Calculated properties

Task: estimate the r²SCAN result for YbY<sub>2</sub>RhPd<sub>2</sub>Pb<sub>3</sub> [Amm2].
Answer: occupation n_4d per Rh atom 8.4, occupied Rh 4d band center relative to the Fermi level -2.27 eV, occupation n_4d per Pd atom 9.3, occupied Pd 4d band center relative to the Fermi level -3.29 eV, occupation n_6s per Pb atom 1.4 and occupied Pb 6s band center relative to the Fermi level -9.12 eV

Task: estimate the r²SCAN result for SrAu<sub>4</sub>As<sub>2</sub> [P4<sub>2</sub>/mnm].
Answer: occupation n_5d per Au atom 9.7, occupied Au 5d band center relative to the Fermi level -4.52 eV, occupation n_4s per As atom 1.8, occupied As 4s band center relative to the Fermi level -11.25 eV, occupation n_4p per As atom 4.0 and occupied As 4p band center relative to the Fermi level -3.69 eV

Q: What does r²SCAN give for La<sub>3</sub>Co<sub>2</sub>In<sub>7</sub> [Cmmm]?
A: The occupation n_5s per In atom is 1.1, the occupied In 5s band center relative to the Fermi level is -5.40 eV, the occupation n_5p per In atom is 2.1 and the occupied In 5p band center relative to the Fermi level is -2.24 eV.

Task: estimate the r2SCAN+rVV10 result for Y<sub>6</sub>CuSb<sub>2</sub> [P-62m].
Answer: occupation n_4d per Y atom 2.1, occupied Y 4d band center relative to the Fermi level -1.75 eV, occupation n_3d per Cu atom 9.6, occupied Cu 3d band center relative to the Fermi level -3.24 eV, occupation n_5s per Sb atom 1.5 and occupied Sb 5s band center relative to the Fermi level -9.95 eV

Q: What does r²SCAN give for Au<sub>4</sub>Ga<sub>2</sub>Sn [R-3m]?
A: The occupation n_5d per Au atom is 9.6, the occupied Au 5d band center relative to the Fermi level is -4.87 eV, the occupation n_4s per Ga atom is 1.4, the occupied Ga 4s band center relative to the Fermi level is -6.26 eV, the occupation n_4p per Ga atom is 2.1 and the occupied Ga 4p band center relative to the Fermi level is -3.90 eV.

Task: estimate the r²SCAN result for SrIr2Al2 [P4/nmm].
Answer: occupation n_5d per Ir atom 8.4, occupied Ir 5d band center relative to the Fermi level -2.51 eV, occupation n_3p per Al atom 2.1 and occupied Al 3p band center relative to the Fermi level -3.32 eV

Q: What does r²SCAN give for CaCo3Ga2 [P6/mmm]?
A: The occupation n_3d per Co atom is 7.8, the occupied Co 3d band center relative to the Fermi level is -2.42 eV, the occupation n_4s per Ga atom is 1.3, the occupied Ga 4s band center relative to the Fermi level is -7.01 eV, the occupation n_4p per Ga atom is 2.7 and the occupied Ga 4p band center relative to the Fermi level is -3.36 eV.

Q: What does r²SCAN give for Y2Pt4GaAl3 [P-4m2]?
A: The occupation n_4d per Y atom is 1.9, the occupied Y 4d band center relative to the Fermi level is -2.66 eV, the occupation n_5d per Pt atom is 9.0, the occupied Pt 5d band center relative to the Fermi level is -4.00 eV, the occupation n_4s per Ga atom is 1.1 and the occupied Ga 4s band center relative to the Fermi level is -7.11 eV.

Q: What does r²SCAN give for Ni<sub>2</sub>RhGa [I-4m2]?
A: The occupation n_3d per Ni atom is 8.8, the occupied Ni 3d band center relative to the Fermi level is -2.13 eV, the occupation n_4d per Rh atom is 8.4, the occupied Rh 4d band center relative to the Fermi level is -2.93 eV, the occupation n_4s per Ga atom is 1.2 and the occupied Ga 4s band center relative to the Fermi level is -7.60 eV.

Task: estimate the r2SCAN+rVV10 result for GaAlSe<sub>3</sub> [Cc].
Answer: occupation n_4s per Ga atom 1.0, centroid of the occupied Ga 4s PDOS (E<sub>VBM</sub> = 0) -7.22 eV, occupation n_4p per Ga atom 1.7, occupation n_3p per Al atom 1.7, occupation n_4p per Se atom 4.5 and centroid of the occupied Se 4p PDOS (E<sub>VBM</sub> = 0) -2.62 eV

Task: estimate the r²SCAN result for Sc<sub>6</sub>Ru<sub>5</sub>In [Immm].
Answer: occupation n_5p per In atom 2.5 and occupied In 5p band center relative to the Fermi level -2.40 eV

Task: estimate the r2SCAN+rVV10 result for C16H14Br2S2 [P1].
Answer: occupation n_2p per C atom 3.1, occupation n_1s per H atom 0.7, centroid of the occupied H 1s PDOS (E<sub>VBM</sub> = 0) -5.81 eV, occupation n_3p per S atom 4.2, centroid of the occupied S 3p PDOS (E<sub>VBM</sub> = 0) -2.40 eV and occupation n_4p per Br atom 5.1

Task: estimate the r²SCAN result for Hf<sub>4</sub>Ru<sub>5</sub>In [P4/mmm].
Answer: occupation n_5d per Hf atom 2.8, occupied Hf 5d band center relative to the Fermi level -2.75 eV, occupation n_4d per Ru atom 7.4, occupied Ru 4d band center relative to the Fermi level -2.38 eV, occupation n_5s per In atom 1.0 and occupied In 5s band center relative to the Fermi level -6.45 eV

Q: What does r²SCAN give for Ag2SeS3 [Cc]?
A: The occupation n_4d per Ag atom is 9.8, the centroid of the occupied Ag 4d PDOS (E<sub>VBM</sub> = 0) is -3.12 eV, the occupation n_4p per Se atom is 3.5, the occupation n_3p per S atom is 4.6 and the centroid of the occupied S 3p PDOS (E<sub>VBM</sub> = 0) is -3.03 eV.

Task: estimate the r²SCAN result for Li<sub>2</sub>RhGe<sub>2</sub> [R-3m].
Answer: occupation n_4d per Rh atom 8.5, occupied Rh 4d band center relative to the Fermi level -2.83 eV, occupation n_4s per Ge atom 1.4, occupied Ge 4s band center relative to the Fermi level -8.97 eV, occupation n_4p per Ge atom 3.0 and occupied Ge 4p band center relative to the Fermi level -3.47 eV

Task: estimate the r2SCAN+rVV10 result for KCaScBr<sub>6</sub> [P-31c].
Answer: occupation n_3p per K atom 6.0, centroid of the occupied K 3p PDOS (E<sub>VBM</sub> = 0) -11.63 eV, occupation n_3d per Sc atom 1.5, occupation n_4p per Br atom 5.6 and centroid of the occupied Br 4p PDOS (E<sub>VBM</sub> = 0) -1.13 eV